Calculated properties

- MgZrRh (010) surface (space group Pnma), 9.4 Å thick film: PBEsol calculated bandgap 0.00 eV
- Mg2Y3Au3Zn (space group Amm2), (010) surface, 13.0 Å film: PBEsol DOS within ~0.2 eV of E_F 0.816 states/eV per atom
- RbNaCuAs (space group P2_1/m): PBEsol unit-cell edge length a 6.331 Å, b-axis lattice constant 5.358 Å, c lattice constant 6.401 Å, crystallographic density D_x 3.862 g/cc, mean nearest-neighbour distance 2.773 Å, lattice angle β of the conventional cell 102.0 degrees
- Sn2TiS4TeSe (space group Cm): r2SCAN+rVV10 DOS within ~0.4 eV of E_F 0.177 states/eV per atom
- Cu2MnSiS4 (space group I-42m), (100) surface, 10.6 Å film: PBEsol net magnetization 0.62 μB/atom
- Cu2B2SSe3 (space group C2): PBEsol calculated largest energy gap near the Fermi level 1.290 eV, calculated electronic gap between occupied and empty levels 1.290 eV
- K3BP2 (110) surface (space group C2/c), 18.5 Å thick film: LDA E_vac − E_VBM 3.05 eV
- Ga3Al2As3Sb2 (space group Cm): HSE06 calculated bandgap 1.38 eV
- MgSc3Fe8 (space group R3m), neutral Sc vacancy (next to 12 Fe, 3 Mg and 1 Sc), 36-atom cell: r²SCAN DOS within ~0.4 eV of E_F 0.755 states/eV per atom, spin polarization near the Fermi level -53.12 %, M_tot per cell 50.22 Bohr magnetons, largest single-site spin moment (m_max) 2.653 Bohr magnetons
- AgGaOS (space group P21/c), (110) surface, 9.2 Å film: LDA E_vac − E_VBM 6.04 eV
- Cu3Sn (space group P6_3/mmc), substitutional ruthenium impurity at the copper site, substitution level 1/18: HSE06 DOS within ~0.4 eV of E_F 0.258 states/eV per atom
- Sr2Au3Al4Sb (space group P-4m2), neutral Au vacancy (4-fold site), 30-atom cell: PBEsol DOS within ~0.4 eV of E_F 0.390 states/eV per atom
- Lu4HfN4 (space group I4/m): PET-OMat-S (machine-learned potential) single-crystal elastic constant C44 106.8 GPa, largest normal-mode wavenumber at the simulation cell's Brillouin-zone center 514.5 cm^-1, Poisson's ratio (Hill) 0.203, polycrystalline P-wave velocity 4.951 km/s, transverse acoustic velocity v_T in polycrystalline form 3.023 km/s, Debye temperature from elastic constants 406.9 K
- MgPt3 (space group Cmmm): LDA DOS within ~0.4 eV of E_F 0.637 states/eV per atom, Voigt–Reuss–Hill shear modulus 88.16 GPa, Young's modulus (Voigt–Reuss–Hill average) 234.6 GPa, Poisson's ratio (Hill) 0.331
- Fe2Pd8Ag (100) surface (space group C2/m), 19.8 Å thick film: HSE06 DOS within ~0.2 eV of E_F 0.340 states/eV per atom, spin polarization near the Fermi level -42.80 %
- HgZnSeTe (space group R3m), neutral Zn-on-Hg antisite (next to 3 Se and 1 Te), 32-atom cell, from the pure elements: HSE06 (remark: doubtful: it includes the strain energy of another functional's geometry) defect formation enthalpy ΔH_f -0.87 eV
- V4AgGaC2 (space group P-6m2), substitutional nitrogen impurity at the carbon site, substitution level 1/8: r²SCAN unit-cell edge length a 2.914 Å, c lattice constant 13.17 Å, ⟨d_NN⟩ (dopant site, 6-fold coordination) 1.989 Å, relative variation of the volume per atom -0.230 %
- In5Ga2As7 (space group P1), neutral indium antisite on the arsenic site (site 4 of 7), periodic cell with 28 atoms: r²SCAN (remark: doubtful: the moment doesn't fit the electron count, so bands are partly filled on this k-mesh) M_tot per cell 0.556 Bohr magnetons, largest single-site spin moment (m_max) 0.061 Bohr magnetons
- Na2ZnPH (100) surface (space group P2_1/m), 12.0 Å thick film: r2SCAN+D3(BJ)-ATM surface energy per unit area 0.42 J/m2
- HfTi7Zn4N4 (space group C2/m), close pair: r²SCAN DOS within ~0.4 eV of E_F 0.474 states/eV per atom, pair association energy (negative favors association) -0.044 eV
- YCuS2 (001) surface (space group P2_12_12_1), 18.5 Å thick film: LDA E_vac − E_VBM 5.68 eV
- Hf2NiAl3 (space group P6_3/mmc), neutral aluminum antisite on the nickel site, periodic cell with 36 atoms: HSEsol DOS within ~0.4 eV of E_F 0.568 states/eV per atom
- InGa7N8 (space group Pm), substitutional carbon impurity at the nitrogen site (site 7 of 8), substitution level 1/16: HSE06 (remark: doubtful: it includes the strain energy of another functional's geometry) substitutional energy 3.98 eV
- Cd2HgTe3, slab model of the (100) surface, ~14 Å thick ({11-20} of the parent hexagonal lattice), outermost Te replaced by Se: PBEsol conduction band minimum below the vacuum level 4.52 eV